Simulation summary

With DFT-PBEsol, we obtain for Ba2GeO4 (Pnma) a formation energy of -2.56 eV atom⁻¹.
With DFT (LDA), we obtain for CaMnAs (P4/nmm) (remark: doubtful: it includes the strain energy of another functional's geometry) a formation energy of -0.57 eV atom⁻¹.
With DFT-HSE06, we obtain for Sc2PdSi2 (P4/mbm) a formation energy of -1.04 eV atom⁻¹.
Calculations on MgLu2SiO6 (I4/m) with DFT-PBEsol yield a formation energy of -3.17 eV atom⁻¹.
With DFT-r2SCAN, we obtain for BaZnBiH (P3m1) a formation energy of -0.71 eV atom⁻¹.
Calculations on Cr4Se5S3 (Cm) with rVV10 yield a formation energy of -0.53 eV atom⁻¹.
With DFT-HSE06, we obtain for Ti3Nb3Au2 (R32) (remark: doubtful: it includes the strain energy of another functional's geometry) a formation energy of -0.28 eV atom⁻¹.
Calculations on double perovskite LiLa2NbO6 with DFT-PBEsol yield a formation energy of -3.12 eV atom⁻¹.